DFT results

crystal & space group & case & theory & density of states N(E) averaged over approximately E$_F$ ± 0.2 eV [states/eV per atom] & mean Fermi speed [10⁵ m/s] \\
\hline
PtRhB2 & I-4m2 & at 1.5 GPa & OFR2 & 0.470 & 4.856 \\